Simulation summary

O vacancy with added H near the amorphous HfO2/amorphous In2O3 interface, d_int = 5.4 Å (in a-HfO2, from interface #1); TASK (remark: one site in one model; one charge is only metastable; the passivant doesn't stay bonded at the defect; includes a wider rearrangement of the stack; the same calculation in HSE06 missed its lab check); defect level (+3/+1) above EV of a-In2O3: 2.74 eV